First-principles data

## Cu in place of one Al atom 1.1 Å below the Al-terminated Al3Ta(110) surface
rev-vdW-DF2 results
height of Cu above the clean surface's top atoms: -1.00 Å
displacement of Cu from the lattice site: 0.05 Å
distance from Cu to the nearest Al: 2.62 Å
distance from Cu to the nearest Ta: 2.78 Å
Bader charge of Cu: -0.73 e
largest displacement of a host atom: 0.11 Å

## Al/Ni-terminated NiAl(110) with one Al atom 4.2 Å below the surface replaced by Cu
rev-vdW-DF2 results
height of Cu above the clean surface's top atoms: -4.18 Å
displacement of Cu from the lattice site: 0.02 Å
distance from Cu to the nearest Ni: 2.52 Å
distance from Cu to the nearest Al: 2.81 Å
Bader charge of Cu: -0.13 e
largest displacement of a host atom: 0.06 Å

## Cu in place of one Si atom 0.6 Å below the Si-terminated hexagonal MoSi2(10-11) surface
rev-vdW-DF2 results
height of Cu above the clean surface's top atoms: -0.45 Å
displacement of Cu from the lattice site: 0.17 Å
distance from Cu to the nearest Si: 2.43 Å
distance from Cu to the nearest Mo: 2.68 Å
Bader charge of Cu: -0.12 e
largest displacement of a host atom: 0.21 Å

## Si-terminated NiSi<sub>2</sub>(111) with one Ni atom 3.8 Å below the surface replaced by Cu
rev-vdW-DF2 results
height of Cu above the clean surface's top atoms: -3.78 Å
displacement of Cu from the lattice site: 0.03 Å
distance from Cu to the nearest Si: 2.40 Å
Bader charge of Cu: -0.60 e
largest displacement of a host atom: 0.08 Å